Simulation summary

compound & case & theory & remark & result \\
\hline
trimethyl(pyrrolidino)silane adsorbed on hydroxylated anatase TiO2(001), with 4.7 terminal OH per nm² & coverage 0.78 per nm², reacted: SiC7H18N (with H from the surface, unbound) & ωB97M-V//r2SCAN+rVV10 & not checked against measurements; the real surface's reconstruction is left out; other products may be lower & reactive adsorption energy from the gas (negative if exothermic) -1.41 eV \\
a-SiCN:H with 39 at.% H (modeled as Si36N22C28H54) & reaction Si-C + HF → Si-F + H-C of one molecule with one Si-C bond, at one 1.87 Å bond picked for a low transition state, with the attacked Si bonded to 4 C, and the leaving C to 1 H and 3 Si at angles of 85°, 104° and 123° to the bond, before the molecule comes & r2SCAN+rVV10 & the glass is a bond-switching model & Bader charge of the attacked Si 2.68 e; Bader charge of the leaving C -2.07 e \\